Calculated properties

[r²SCAN+U] Ag2CuO4 (space group No. 14): largest atomic moment = 0.62 μB, magnetisation = 0.00 T, lead of parallel spins over the best other order = -21.6 meV per magnetic atom
[the Boltzmann equation for a metal (r²SCAN, scaled by Ziman's formula, with PBEsol's spin-orbit correction)] MnP-type tungsten monophosphide: phonon-limited resistivity at 77 K by Ziman's formula in r2SCAN, with any correction for spin-orbit coupling = 6.25 μΩ cm
[r²SCAN] Nb4MoSiP2 (space group No. 140): net moment = 0.00 μB per atom
[Boltzmann equation in the hybrid HSE06] CsCuPTeSe2 (space group P21/c): share of the lattice thermal conductivity that is tunnelling between modes at 300 K by the Boltzmann equation in HSE06 = 33.00 %, ratio of the best direction's lattice thermal conductivity to the worst's at 300 K by the Boltzmann equation in HSE06 = 3.19, lattice thermal conductivity in its worst direction at 300 K by the Boltzmann equation in HSE06 = 0.17 W/(m K), mean width of the phonons, as a share of their frequency, at 300 K by the Boltzmann equation in HSE06 = 4.50 %, mean lattice thermal conductivity in HSE06 at 300 K = 0.31 W/(m K)